Computed values

Compound; Space group; Method; Calculated band gap [eV]
rhombohedral AmY6O12; #148; hybrid DFT (HSE06); 1.9
orthorhombic PtFr2S2; #71; hybrid DFT (HSE06); 2.3